Calculated properties

Crystal & Symmetry & System & Functional & Result \\
\hline
Ca2 In1 Pd4 Sn3 & P$\bar{4}$m2, #115 & 119Sn Mössbauer spectrum & r2SCAN & mean isomer shift δ with respect to CaSnO$_3$ or SnO$_2$ 1.79 mm/s \\
C4H3BrN2O & P21/c & - & r2SCAN+rVV10 & energy offset between the first and second valence bands 0.00 eV \\
lithium osmate & R$\bar{3}$c, #167 & - & HSE06 & calculated E$_g$ 1.66 eV \\
Ba1 Ga2 Rh1 Zn1 & P4/mmm, #123 & - & r2SCAN & zinc electric field gradient (V$_{zz}$) -13.4 ×10²¹ V/m²; EFG asymmetry parameter η at the Zn site 0.00; unsigned quadrupole coupling constant (QCC) of Zn 39.4 MHz; frequency of the uppermost Zn NQR line 11.8 MHz; gallium electric field gradient (V$_{zz}$) -18.9 ×10²¹ V/m²; EFG asymmetry parameter η at the Ga site 0.12 \\
CuCr(PO4)2 & P21/m & - & r2SCAN+U & elastic constant C$_{11}$ 165 GPa; elastic constant C$_{12}$ 24.2 GPa; elastic constant C$_{13}$ 55.4 GPa; elastic constant C$_{22}$ 170 GPa; elastic constant C$_{23}$ 22.7 GPa; elastic constant C$_{33}$ 174 GPa \\
Br1 Cl3 Zr2 & P$\bar{6}$m2, #187 & - & r2SCAN+rVV10 & hydrostatic pressure coefficient of the energy gap -19.1 meV/GPa; calculated band-gap deformation potential dE_g/d ln V 0.61 eV; calculated a$_V$ (lowest direct gap) -0.17 eV; bulk modulus (K) 31.8 GPa \\
Ir1 Ni1 O6 Sb1 & P4$_2$nm, #102 & - & r2SCAN+U & modulus of the Ni atomic spin moment with SO coupling 1.67 μ_B; modulus of the Ir atomic spin moment with SO coupling 0.71 μ_B \\
C$_9$H$_{16}$ClNO$_5$ & P$\bar{1}$, #2 & - & r2SCAN+rVV10 shifted to the HSE06 gap & direct absorption onset at α = 1 μm⁻¹ 4.75 eV; calculated absorption onset relative to the band gap 0.00 eV; direct absorption onset at α = 10 μm⁻¹ 4.82 eV; α at 589 nm (direct transitions only) 0.00 per μm; ideal solar cell efficiency η (thickness L = 0.5 μm, direct absorption) 0.0 % \\